When ordered Mg<sub>0.8</sub>Zn<sub>0.2</sub>O (space group No. 87) (-1% biaxial strain in the (001) plane) is calculated with DFT-PBEsol, the strain perpendicular to the (001) plane is 0.747 %.
When ScLuO<sub>2</sub>Br<sub>2</sub> (space group No. 99) (-1.2% biaxial strain in the (001) plane) is calculated with PBE+D3(BJ), the strain perpendicular to the (001) plane is 1.077 %.
When CrMoSr<sub>2</sub>O<sub>6</sub> (space group No. 123) (-1% biaxial strain in the (001) plane) is calculated with DFT (LDA) (remark: not the ground state), the strain perpendicular to the (001) plane is 0.694 %.
We ran DFT-PBEsol on anatase-type ZrO<sub>2</sub> (-1.5% biaxial strain in the (001) plane) and found that its strain perpendicular to the (001) plane is 2.044 %.
We ran DFT-PBEsol on Al<sub>2</sub>GaInN<sub>4</sub> (space group No. 111) (-0.5% biaxial strain in the (001) plane) and found that its strain perpendicular to the (001) plane is 0.582 %.
When TiZrHf<sub>2</sub>O<sub>8</sub> (space group No. 111) (+2.4% biaxial strain in the (001) plane) is calculated with DFT-r2SCAN, the strain perpendicular to the (001) plane is -1.619 %.
When TiCa<sub>2</sub>GeN<sub>4</sub> (space group No. 82) (-2% biaxial strain in the (001) plane) is calculated with DFT-PBEsol, the strain perpendicular to the (001) plane is 4.825 %.
When Nb<sub>4</sub>NaO<sub>5</sub>F (space group No. 123) (-2% biaxial strain in the (001) plane) is calculated with DFT-r2SCAN, the strain perpendicular to the (001) plane is 1.125 %.